{"compound": "Sn3Au4Sc4Ge", "space_group": "P-43m", "method": "DFT-PBEsol", "energy of formation [eV per atom]": -0.80}
{"compound": "Ge2SSe", "space_group": "P21/m", "method": "SevenNet-l3i5 (machine-learned potential)", "remark": "doubtful: it includes the strain energy of another functional's geometry", "energy of formation [eV per atom]": -0.23}
{"compound": "SnCd4SiO8", "space_group": "P2/m", "method": "DFT-PBEsol", "energy of formation [eV per atom]": -1.56}
{"compound": "InGa5As6", "space_group": "Pm", "method": "DFT-PBEsol", "energy of formation [eV per atom]": -0.28}
{"compound": "Ge3Sb2Se3Te3", "space_group": "Cm", "method": "PET-MAD-S 1.6 (machine-learned potential)", "energy of formation [eV per atom]": -0.09}
{"compound": "SnZnCdO4", "space_group": "Pmc21", "method": "MACE-MPA-0+D3(BJ) (machine-learned potential)", "remark": "doubtful: it relaxed to a cell whose proportions differ from the given one's by over 8%", "energy of formation [eV per atom]": -1.59}
{"compound": "Al7BSb4As4", "space_group": "Pm", "method": "DFT (r2SCAN)", "energy of formation [eV per atom]": -0.22}
{"compound": "Zr3HfN4", "space_group": "Pm-3m", "method": "DFT-PBEsol", "energy of formation [eV per atom]": -1.92}
{"compound": "BiSrBa", "space_group": "Imm2", "method": "DFT-PBE", "energy of formation [eV per atom]": -0.77}
{"compound": "PbSi2Ge3", "space_group": "Cm", "method": "PET-OMat-S (machine-learned potential)", "energy of formation [eV per atom]": 0.19}
{"compound": "In3Al5P6As2", "space_group": "C2", "method": "PBE+rVV10L", "remark": "doubtful: it includes the strain energy of another functional's geometry", "energy of formation [eV per atom]": -0.41}
{"compound": "Lu2Si4TaNbO16", "space_group": "P-4m2", "method": "r2SCAN+rVV10", "remark": "doubtful: it includes the strain energy of another functional's geometry", "energy of formation [eV per atom]": -3.33}
{"compound": "NbS2", "space_group": "P63/mmc", "system": "2D form, 1 layer thick", "method": "DFT (LDA)", "remark": "doubtful: it includes the strain energy of another functional's geometry", "energy of formation [eV per atom]": -1.19}
{"compound": "Bi2Sb4Te9", "space_group": "P-3m1", "method": "DFT (r2SCAN)", "remark": "doubtful: it includes the strain energy of another functional's geometry", "energy of formation [eV per atom]": -0.17}
{"compound": "MoReTa2S8", "space_group": "Cm", "method": "DFT (LDA)", "remark": "doubtful: it includes the strain energy of another functional's geometry", "energy of formation [eV per atom]": -1.13}
{"compound": "SiGe", "space_group": "C2/c", "method": "DFT (LDA)", "remark": "doubtful: it includes the strain energy of another functional's geometry", "energy of formation [eV per atom]": 0.14}
{"compound": "SnCdS2", "space_group": "P4/mmm", "method": "PET-OMat-S (machine-learned potential)", "energy of formation [eV per atom]": -0.44}
{"compound": "TaNaN2", "space_group": "R-3m", "method": "DFT-PBEsol", "energy of formation [eV per atom]": -1.02}
{"compound": "Co7Ir3", "space_group": "P3m1", "method": "DFT-PBEsol", "energy of formation [eV per atom]": 0.09}
{"compound": "AgSiF6", "space_group": "P-1", "system": "2D form, 1 layer thick", "method": "PBE+D3(BJ)", "energy of formation [eV per atom]": -2.25}
{"compound": "Pb3Ca2Sb3", "space_group": "P-4m2", "method": "DFT-PBE", "energy of formation [eV per atom]": -0.37}
{"compound": "Ti4NiCoRh2", "space_group": "P4/mmm", "method": "DFT (LDA)", "remark": "doubtful: it includes the strain energy of another functional's geometry", "energy of formation [eV per atom]": -0.56}
{"compound": "rutile VO2", "space_group": "P42/mnm", "method": "DFT (LDA)", "remark": "doubtful: it includes the strain energy of another functional's geometry", "energy of formation [eV per atom]": -2.77, "experimental value": "formation enthalpy = -713 kJ/mol (tetragonal)"}
{"compound": "MoWSi4", "space_group": "Cmmm", "method": "optB86b-vdW", "remark": "doubtful: it includes the strain energy of another functional's geometry", "energy of formation [eV per atom]": -0.39}